First-principles data

crystal, space group, system, theory, result, experimental value
tetragonal Y2ScIn2, "P4/mbm, #127", "(100) facet, thickness t = 15.6 Å", DFT-r2SCAN, work function 3.39 eV, -
NaCl-type LiI, -, "(110) facet, thickness t = 8.4 Å", sX-LDA, computed smallest direct gap 4.241 eV, "bulk LiI (NaCl structure, Fm-3m): band gap = 6.1 eV"